Computed values

## Ca2MgZn4Ge3 in P-4m2, tetragonal
r²SCAN+D3(BJ) results
average DOS within approximately ±0.4 eV of the Fermi level: 0.196 states/eV per atom

## Ti2FeIr in P4/mmm, tetragonal, Co at the Fe position, site fraction 1/8
PBEsol results
average DOS within approximately ±0.4 eV of the Fermi level: 0.786 states/eV per atom
DOS spin polarization near EF: 27.63 %
net spin magnetisation per cell: 5.637 Bohr magnetons
largest atomic spin magnetic moment: 1.184 Bohr magnetons

## MnFePtNi9 in Amm2, orthorhombic
r2SCAN results
average DOS within approximately ±0.4 eV of the Fermi level: 0.844 states/eV per atom
DOS spin polarization near EF: -61.23 %
largest atomic spin magnetic moment: 3.683 Bohr magnetons
ΔH_mix relative to Fe2PtNi9 (Cmmm) and Mn2PtNi9 (Cmmm): -0.481 meV atom⁻¹

## D019 MoIr3
LDA results
average DOS within approximately ±0.4 eV of the Fermi level: 0.637 states/eV per atom

## AgSn5 in Fmmm, orthorhombic
HSE06 results
average DOS within approximately ±0.4 eV of the Fermi level: 0.401 states/eV per atom

## Zn2AlTe4 in P-42m, tetragonal
optB86b-vdW results
average DOS within approximately ±0.4 eV of the Fermi level: 0.551 states/eV per atom

## La3Se4 in I-43d, Br substituting for Se, 1 in 16
HSE06 results
average DOS within approximately ±0.4 eV of the Fermi level: 0.515 states/eV per atom

## Co2NiAgAl4 in C2/m, monoclinic, Fe at the Co position, site fraction 1/8
HSE06 results
average DOS within approximately ±0.4 eV of the Fermi level: 0.228 states/eV per atom
DOS spin polarization near EF: -9.12 %
net spin magnetisation per cell: 10.05 Bohr magnetons
largest atomic spin magnetic moment: 1.852 Bohr magnetons

## Ba2NiSbO6 in I4/mmm, tetragonal, Rb at the Ba position, site fraction 1/6
HSE06 results
average DOS within approximately ±0.4 eV of the Fermi level: 0.121 states/eV per atom

## Hf3VN in Cmcm, orthorhombic
r²SCAN+rVV10 results
average DOS within approximately ±0.4 eV of the Fermi level: 0.968 states/eV per atom

## PdNi3N in C2/m, monoclinic, neutral Ni-site vacancy (site 1 of 3), 30-atom host supercell
N12 results
average DOS within approximately ±0.4 eV of the Fermi level: 1.150 states/eV per atom

## MnFeRh4Al2 in P4/mmm, tetragonal
PBEsol results
average DOS within approximately ±0.4 eV of the Fermi level: 0.535 states/eV per atom
DOS spin polarization near EF: -21.01 %
largest atomic spin magnetic moment: 3.628 Bohr magnetons